compound & space group & theory & remark & enthalpy of mixing ΔH_mix from the P63mc end members CdSe and CdTe [meV/atom] \\
\hline
Cd3Te2Se & #36 & hybrid DFT (HSE06) & doubtful: it includes the strain energy of another functional's geometry & 6.247 \\
Cd6TeSe5 & #157 & hybrid DFT (HSE06) & doubtful: it includes the strain energy of another functional's geometry & 5.520 \\